DFT results

1. TiNbGe$_2$Si$_2$ (space group No. 22): r2SCAN density of states within about 0.2 eV of the Fermi level 0.267 states/eV per atom, Drude plasma energy (mean over directions) 4.218 eV, resistivity times mean free path, ρλ (mean over directions) 20.89 10⁻¹⁶ Ω m²
2. Y4Sn2N (space group I4/mmm), on the lattice of Y4Ge2N: HSE06 density of states within about 0.2 eV of the Fermi level 0.621 states/eV per atom
3. Mg$_4$NiRh (space group No. 65), -2% isotropic strain within the (010) plane: r²SCAN-L density of states within about 0.2 eV of the Fermi level 0.396 states/eV per atom, energy relative to the unstrained cell 6.451 meV/atom, mean in-plane stress, positive in tension -2.840 GPa
4. Lu2PdAg (space group P4/mmm), +1% uniaxial strain along [110]: LDA (remark: doubtful) density of states within about 0.2 eV of the Fermi level 0.580 states/eV per atom, mean Fermi velocity 6.460 10⁵ m/s
5. TaNiSi (space group No. 216), at 20 GPa: WC density of states within about 0.2 eV of the Fermi level 0.685 states/eV per atom, mean Fermi velocity 4.063 10⁵ m/s
6. Ba$_2$NiSbO$_6$ (space group No. 225): r²SCAN-L density of states within about 0.2 eV of the Fermi level 0.168 states/eV per atom
7. Zr$_2$CoSi$_2$ (space group No. 12), uniaxially strained by -3% along [100]: AM05 density of states within about 0.2 eV of the Fermi level 0.681 states/eV per atom
8. PtAuAl$_2$ (space group No. 225), lattice fixed to that of PtPdAl$_2$: TM density of states within about 0.2 eV of the Fermi level 0.219 states/eV per atom, mean Fermi velocity 11.98 10⁵ m/s
9. Sc4Au3 (space group R-3m): r2SCAN density of states within about 0.2 eV of the Fermi level 0.923 states/eV per atom
10. hcp Cd, at 6 GPa: LDA (remark: doubtful: the k-mesh, or the interpolation on it, may be too coarse) density of states within about 0.2 eV of the Fermi level 0.309 states/eV per atom, mean Fermi velocity 11.40 10⁵ m/s, Drude plasma energy (mean over directions) 8.570 eV, Drude plasma energy (in the basal plane) 7.721 eV, Drude plasma energy (along c) 10.06 eV, resistivity times mean free path, ρλ (mean over directions) 9.454 10⁻¹⁶ Ω m²
11. CaZrB$_4$ (space group No. 191): revTPSS density of states within about 0.2 eV of the Fermi level 0.278 states/eV per atom
12. Pb$_5$Ge$_3$Si$_2$ (space group No. 160): HSE06 density of states within about 0.2 eV of the Fermi level 0.322 states/eV per atom